| Formula | Symmetry | Case | Theory | Remark | Result |
|---|---|---|---|---|---|
| ZrPt2S2Se4 | C2/m | - | r²SCAN+D3(BJ) | - | reciprocal of the direction-averaged inverse hole effective mass 0.613 m_0 |
| BeCd<sub>2</sub>ZnTe<sub>4</sub> | I-4, No. 82 | - | r2SCAN meta-GGA | - | V/N 29.9 Å3/atom |
| YTlSe<sub>2</sub> | P6<sub>3</sub>/mmc, No. 194 | (0001) biaxial strain, ε = +1% | r2SCAN meta-GGA | - | static dielectric constant 21.6 |
| Fe<sub>8</sub>Co<sub>2</sub>GaSn | I4/mmm, No. 139 | - | r2SCAN meta-GGA | - | softest optical mode frequency at q = 0 (negative if unstable) 98.46 cm⁻¹ |
| LaYO2BrI | Imm2 | - | r²SCAN+D3(BJ)-ATM | - | V/N 23.4 Å3/atom |
| ZrRuTe | F-43m | - | r2SCAN meta-GGA | - | computed band gap 1.37 eV |
| Hg4Mg2SeTe5 | Cm | - | r2SCAN meta-GGA | - | average nearest-neighbor distance around Mg (CN = 4) 2.766 Å |
| V<sub>4</sub>InC<sub>2</sub>As | P-6m2, No. 187 | - | DFT (PBEsol) | without LO-TO splitting | highest-frequency Γ mode without LO–TO splitting 680 cm⁻¹ |
| Ca<sub>5</sub>As<sub>8</sub> | C2/m, No. 12 | - | rev-vdW-DF2 | doubtful: it includes the strain energy of another functional's geometry | E<sub>f</sub> -0.84 eV/atom |
| Zn<sub>2</sub>ScNO<sub>2</sub> | Cmc2<sub>1</sub>, No. 36 | fixed Zn<sub>2</sub>GaNO<sub>2</sub> cell | PBE0 | without LO-TO splitting | highest-frequency Γ mode without LO–TO splitting 677 cm⁻¹ |
| KTlGeCl5Br | Imm2 | - | DD-RSH-CAM | - | computed smallest direct gap 4.252 eV |
| Li<sub>5</sub>GaO<sub>4</sub> | P2/m, No. 10 | - | SevenNet-l3i5 (machine-learned potential) | - | G<sub>H</sub> 56.45 GPa; VRH Young's modulus 141.7 GPa; Poisson's ratio from the Hill-averaged bulk and shear moduli 0.256; polycrystalline longitudinal elastic wave velocity v<sub>l</sub> 7.238 km s⁻¹; polycrystalline shear wave velocity 4.148 km s⁻¹; Debye characteristic temperature from elastic data 671.6 K |